DFT results

In4NPAs2 (R3m, rhombohedral) by DFT (LDA) => volume per atom 23.6 Å^3/atom